At the r2SCAN level, tetragonal GdPd2O4 (I41/a) shows an average atomic basin volume of gadolinium from Bader analysis of 13.7 Å³, an average atomic basin volume of palladium from Bader analysis of 13.5 Å³ and an average atomic basin volume of oxygen from Bader analysis of 10.9 Å³.
At the r2SCAN level, tetragonal BaPdIn3 (I4mm) shows an average atomic basin volume of barium from Bader analysis of 28.1 Å³, an average atomic basin volume of palladium from Bader analysis of 26.1 Å³ and an average atomic basin volume of indium from Bader analysis of 27.2 Å³.